AgMgRbTe<sub>2</sub> (#119), (100) surface plane, 6.7 Å thick
functional: r²SCAN+SOC
remark: doubtful: it includes the strain energy of another functional's geometry
surface energy γ: 0.46 J m-2

zeta′-SnAu<sub>5</sub>, Cu dopant on an Au site (CuAu) (next to 10 Au and 2 Sn), 1 out of 20
functional: HSE06
substitution energy: -0.06 eV

Co<sub>2</sub>MnTa (#225), (110) surface plane, 8.3 Å thick
functional: HISS
calculated band gap: 0.00 eV

Co<sub>2</sub>Fe<sub>9</sub>Mn (#123)
functional: r²SCAN
electronic DOS in a window of about ±0.4 eV centered on the Fermi energy: 0.752 states/eV per atom
spin polarization around the Fermi energy: -20.26 %
largest single-site spin moment (m<sub>max</sub>): 2.848 μ_B

MgCd7Se6Te2 (C2), As substituting for Se (site 2 of 3), 1 in 18
functional: OFR2
remark: doubtful: it includes the strain energy of another functional's geometry
substitution energy: 2.26 eV

Ir<sub>2</sub>ZrSi (#63)
functional: r²SCAN
electronic DOS in a window of about ±0.2 eV centered on the Fermi energy: 0.554 states/eV per atom

SrNi2F6 (P-31m), (11-20) surface, 5.2 Å film
functional: r²SCAN
E<sub>vac</sub> − E<sub>CBM</sub>: 4.22 eV

Ti<sub>2</sub>HfB<sub>4</sub> (#71), Nb dopant on a Ti site (NbTi), 1 out of 10
functional: PET-OMat-S (machine-learned potential)
substitution energy: 0.06 eV

NiPd<sub>2</sub>Sc<sub>3</sub> (#123), neutral Ni vacancy (VNi), 24-atom supercell, referenced to the pure elements
functional: HSE06
remark: doubtful: it includes the strain energy of another functional's geometry
energy of formation: 1.49 eV

Sn<sub>3</sub>RuSr (#107), (100) surface plane, 4.8 Å thick
functional: TM
remark: doubtful: it includes the strain energy of another functional's geometry
surface energy γ: 0.97 J m-2

Pt<sub>3</sub>Fe<sub>2</sub> (#43), (100) surface plane, 6.9 Å thick
functional: HSEsol
electron work function: 5.14 eV

NiPtFe, thin film exposing the (100) face, ~8 Å thick, indexed on the ordered crystal's axes, outermost Fe replaced by Pd
functional: HSE06
magnetization M: 1.04 μB per atom